Calculated properties

## ordered Hf₀.₅Ti₀.₅B₂ (Immm)
r2SCAN results
mass density: 8.064 g/cm3
average nearest-neighbor distance: 2.000 Å
cell parameter a: 3.085 Å
b: 5.339 Å
unit-cell parameter c: 6.741 Å
mean Ti-site bond distance (CN = 12): 2.449 Å

## LaZn₃Ga (I4mm)
r2SCAN results
mass density: 6.927 g/cm3
average nearest-neighbor distance: 2.667 Å
cell parameter a: 4.300 Å
unit-cell parameter c: 10.50 Å
mean Ga-site bond distance (CN = 5): 2.552 Å

## Ba₂Ag₅BiSe₆ (C2/m)
r2SCAN results
mass density: 6.760 g/cm3
average nearest-neighbor distance: 2.773 Å
cell parameter a: 14.28 Å
b: 4.411 Å
unit-cell parameter c: 11.71 Å
conventional unit-cell parameter β: 94.31 deg

## YAlSe₃ (R3m)
HSE06+D3 results
mass density: 4.732 g/cm3
average nearest-neighbor distance: 2.639 Å
cell parameter a: 3.868 Å
unit-cell parameter c: 28.66 Å
mean Y-site bond distance (CN = 6): 2.832 Å